DFT results

Compound, Space group, Case, Functional, Remark, Result, experiment
Ag₃GeF₇, R3m, "+3% uniaxial strain along [11-20], other dimensions held", GGA-PBEsol, doubtful, harmonic average of the effective mass of holes over crystal directions 3.399 m₀, -
ordered WTe₀.₂₅S₁.₇₅, R3m, -, GFN1-xTB (tight binding), doubtful: it relaxed to a cell whose proportions differ from the given one's by over 8%, harmonic average of the effective mass of holes over crystal directions 0.457 m₀, -
C3H9ClSi, P21/m, +1.8% shear strain between [001] and [010], MGGAC, doubtful, harmonic average of the effective mass of holes over crystal directions 2.251 m₀, -
C₁₂H₁₆CdN₂O₈, C2/m, -, rVV10, doubtful, harmonic average of the effective mass of holes over crystal directions 7.251 m₀, -
CHN₅O₃, Cc, -, r2SCAN+D3(BJ), doubtful, harmonic average of the effective mass of holes over crystal directions 4.071 m₀, -
BaSbO₃, C2/m, -, rSCAN, doubtful, harmonic average of the effective mass of holes over crystal directions 0.610 m₀, -
Li2CN2, I4/mmm, +1% biaxial strain in the (001) plane, optB88-vdW, -, harmonic average of the effective mass of holes over crystal directions 1.151 m₀; energy relative to the unstrained structure 0.484 meV/atom; average in-plane stress (tensile positive) 0.647 GPa, -
HfTiNi₂Si₂, R3m, "-1.5% biaxial strain in the (0001) plane, other dimensions held", TM, -, harmonic average of the effective mass of holes over crystal directions 0.906 m₀; energy relative to the unstrained structure 10.14 meV/atom; average in-plane stress (tensile positive) -6.729 GPa, -
GeH₃Cl, Cmc2₁, at 1 GPa, MS0, doubtful, harmonic average of the effective mass of holes over crystal directions 1.371 m₀, -
CsRbCaFeH6, P3m1, -, r²SCAN, doubtful, harmonic average of the effective mass of holes over crystal directions 7.210 m₀, -
LaCdPSe, R-3m, -, mBJ, -, harmonic average of the effective mass of holes over crystal directions 0.904 m₀, -
NaBaLaBr₆, P3, +0.5% biaxial strain in the (0001) plane, HSE, doubtful, harmonic average of the effective mass of holes over crystal directions 0.895 m₀, -
Pb₂CdS₂Se, C2, -, r²SCAN, -, harmonic average of the effective mass of holes over crystal directions 0.293 m₀; energy relative to the ordered Imm2 structure 2.158 meV/atom, -
wurtzite-derived Zn₂PN₃, -, -1.2% uniaxial strain along [100], GGA-PBEsol, -, harmonic average of the effective mass of holes over crystal directions 0.833 m₀; energy relative to the unstrained structure 1.317 meV/atom; uniaxial stress σ (positive in tension) -3.284 GPa, -
WSBr4, P-1, at 2 GPa, HSE06+D3, doubtful, harmonic average of the effective mass of holes over crystal directions 1.318 m₀, -
pyrite-type TiO₂, Pa3̄, -, WC, -, harmonic average of the effective mass of holes over crystal directions 0.713 m₀, "TiO2 (anatase, I41/amd): hole mass = 0.8 m_e"
C₆H₆N₂O₂Te, P1̄, +2% biaxial strain in the (001) plane, r2SCAN+D3(BJ), -, harmonic average of the effective mass of holes over crystal directions 2.326 m₀, -
In₄SiO₈, C2/m, at 8 GPa, WC, doubtful, harmonic average of the effective mass of holes over crystal directions 4.088 m₀, -
ordered Al₀.₅Ga₀.₅N, P3m1, +2.4% uniaxial strain along [0001], SCAN, -, harmonic average of the effective mass of holes over crystal directions 0.576 m₀; energy relative to the unstrained structure 7.346 meV/atom; uniaxial stress σ (positive in tension) 9.139 GPa, -
C6Br6, P21/c, -1.5% biaxial strain in the (100) plane, r2SCAN+D3(BJ), -, harmonic average of the effective mass of holes over crystal directions 1.953 m₀; energy relative to the unstrained structure 0.734 meV/atom; average in-plane stress (tensile positive) -0.374 GPa, -
C₂H₇N₃O₂, P1̄, -2.4% biaxial strain in the (010) plane, rVV10, doubtful, harmonic average of the effective mass of holes over crystal directions 3.279 m₀, -
TaSbO₅, Pmc2₁, -, WC, -, harmonic average of the effective mass of holes over crystal directions 2.163 m₀, -
Te2SeSO8, Cm, -, r²SCAN, -, harmonic average of the effective mass of holes over crystal directions 3.493 m₀, -
Ba₂ScNbO₆, Amm2, "-4.5% biaxial strain in the (010) plane, other dimensions held", GGA-PBEsol, doubtful, harmonic average of the effective mass of holes over crystal directions 0.770 m₀, -